| Crystal | Space group | Theory | Remark | Formation energy [eV/atom] |
|---|---|---|---|---|
| TaNb₂PO₁₀ | P4mm | PBE | doubtful: it includes the strain energy of another functional's geometry | -2.3 |
| Au₂PbPAs | Amm2 | PBE | - | -0.1 |
| B6As | R-3m | PET-MAD-S 1.6+D3(BJ) (machine-learned potential) | - | -0.2 |
| MoWO₅ | I4mm | LDA | doubtful: it includes the strain energy of another functional's geometry | -2.2 |
| Co₂PtNi | C2/m | MACE-MPA-0 (machine-learned potential) | - | 0.0 |
| TlInN₂ | Cm | r2SCAN | doubtful: it includes the strain energy of another functional's geometry | 0.4 |
| LiTi3Se6 | P-3m1 | LDA | - | -1.3 |
| Ti₂Mo₂S₃Se₅ | P3m1 | PBEsol | doubtful: it includes the strain energy of another functional's geometry | -0.9 |
| MoTaS₂Se₂ | P6̄m2 | PBE+D3(BJ) | - | -0.9 |
| Ir₃CuAl₁₂ | Pmm2 | r2SCAN | - | -0.5 |
| Pb2HfTaO6 | P4/mmm | SevenNet-0 (machine-learned potential) | - | -2.3 |
| Co₂AgPd₂Si₅ | P4mm | TPSS | doubtful: it includes the strain energy of another functional's geometry | -0.2 |
| Sr₂HfTiO₆ | Pmm2 | LDA | doubtful: it includes the strain energy of another functional's geometry | -3.6 |
| Ru2GeSi | P4/mmm | PBEsol | doubtful: it includes the strain energy of another functional's geometry | -0.5 |
| GaB₃N₃P | P3m1 | PBE+D3(BJ) | - | 0.1 |
| Ga₂NP | P4̄m2 | LDA | - | -0.4 |